First-principles data

DFT-LDA run on ordered In0.5Al0.5Sb (No. 115), +3% shear deformation between [001] and [110] finished: direction-averaged hole mass mh (harmonic mean) = 0.094 mₑ, strain energy Es = 2.891 meV/atom, shear component of the stress tensor = 0.994 GPa
GGA-PBEsol run on PbTi2SnO6 (No. 123) finished: direction-averaged hole mass mh (harmonic mean) = 0.403 mₑ
GGA-PBEsol run on ordered InSe0.5S0.5, isolated sheet, +4% in-plane uniaxial strain perpendicular to the shortest lattice vector (remark: doubtful) finished: direction-averaged hole mass mh (harmonic mean) = 2.569 mₑ
GGA-PBE run on NaScHf2O6 (No. 121) finished: direction-averaged hole mass mh (harmonic mean) = 1.248 mₑ
r²SCAN run on In2ScAl2N5 (No. 160) finished: direction-averaged hole mass mh (harmonic mean) = 0.620 mₑ
GGA-PBE run on Si6Ge5Sn (No. 8), +1.5% shear deformation between [010] and [100] (remark: doubtful: the gap is so narrow that the bands may be inverted) finished: direction-averaged hole mass mh (harmonic mean) = 0.108 mₑ
GGA-PBE run on La2ScInO6 (No. 225) (remark: doubtful) finished: direction-averaged hole mass mh (harmonic mean) = 0.797 mₑ
r²SCAN run on Ta3N5 (Imm2), +1.5% biaxial strain in the (001) plane finished: direction-averaged hole mass mh (harmonic mean) = 1.298 mₑ, strain energy Es = 8.388 meV/atom, mean in-plane stress (negative in compression) = 7.901 GPa